Formula; Functional; Remark; Electron barrier height [eV]; Hole barrier height [eV]
Fd-3m ZrMo2(111) on P42/mnm MgSb2O6(101); r²SCAN+rVV10 with HSE06 band edges; this method failed a lab check: a barrier's change between two metals on one substrate; -0.108; 3.38
indium (101) (I4/mmm)/gallium oxide (0001) (R-3c) interface; r²SCAN+rVV10 with HSE06 band edges; this method failed a lab check: a barrier's change between two metals on one substrate; 0.991; 3.64
cadmium (0001) (P63/mmc)/beryllium carbide (111) (Fm-3m) interface, lattice match 2; r²SCAN+rVV10 with HSE06 band edges; this method failed a lab check: a barrier's change between two metals on one substrate; 1.29; 0.621
tungsten (110) (Im-3m)/strontium metaantimonate (10-11) (P-31m) interface; r²SCAN+rVV10 with HSE06 band edges; this method failed a lab check: a barrier's change between two metals on one substrate; 0.264; 4.59